* Co3Ni4Ir2 in C2/m: r2SCAN partial DOS of Co 3d states at E<sub>F</sub> per eV and Co atom 0.86, partial DOS of Ni 3d states at E<sub>F</sub> per eV and Ni atom 0.63, partial DOS of Ir 5d states at E<sub>F</sub> per eV and Ir atom 0.56
* Sn<sub>4</sub>Ag<sub>3</sub>Te<sub>8</sub> in C2/m: r2SCAN+rVV10 partial DOS of Ag 4d states at E<sub>F</sub> per eV and Ag atom 0.16, partial DOS of Sn 5s states at E<sub>F</sub> per eV and Sn atom 0.17, partial DOS of Sn 5p states at E<sub>F</sub> per eV and Sn atom 0.13, partial DOS of Te 5s states at E<sub>F</sub> per eV and Te atom 0.014, partial DOS of Te 5p states at E<sub>F</sub> per eV and Te atom 0.47
* La5Pt4AuAl15 in I4mm: r2SCAN partial DOS of La 5d states at E<sub>F</sub> per eV and La atom 0.77, partial DOS of La 4f states at E<sub>F</sub> per eV and La atom 0.084, partial DOS of Pt 5d states at E<sub>F</sub> per eV and Pt atom 0.19, partial DOS of Au 5d states at E<sub>F</sub> per eV and Au atom 0.058, partial DOS of Al 3p states at E<sub>F</sub> per eV and Al atom 0.31
* La8Au2Zn in C2/m: r2SCAN partial DOS of La 5d states at E<sub>F</sub> per eV and La atom 1.01, partial DOS of La 4f states at E<sub>F</sub> per eV and La atom 0.13, partial DOS of Au 5d states at E<sub>F</sub> per eV and Au atom 0.075, partial DOS of Zn 3d states at E<sub>F</sub> per eV and Zn atom 0.018
* FeY<sub>2</sub>B<sub>10</sub> in Pbam: r2SCAN partial DOS of Y 4d states at E<sub>F</sub> per eV and Y atom 0.21, partial DOS of Fe 3d states at E<sub>F</sub> per eV and Fe atom 0.69, partial DOS of B 2p states at E<sub>F</sub> per eV and B atom 0.053
* DyMo6Se8 in R-3: r2SCAN partial DOS of Dy 5d states at E<sub>F</sub> per eV and Dy atom 0.21, partial DOS of Mo 4d states at E<sub>F</sub> per eV and Mo atom 0.83, partial DOS of Se 4p states at E<sub>F</sub> per eV and Se atom 0.27
* Sn<sub>2</sub>RuCa<sub>2</sub> in C2/m: r2SCAN partial DOS of Ca 3d states at E<sub>F</sub> per eV and Ca atom 0.38, partial DOS of Ru 4d states at E<sub>F</sub> per eV and Ru atom 1.26, partial DOS of Sn 5s states at E<sub>F</sub> per eV and Sn atom 0.029, partial DOS of Sn 5p states at E<sub>F</sub> per eV and Sn atom 0.49
* Pd<sub>6</sub>MgY in P4/mmm: r2SCAN partial DOS of Y 4d states at E<sub>F</sub> per eV and Y atom 0.62, partial DOS of Pd 4d states at E<sub>F</sub> per eV and Pd atom 0.79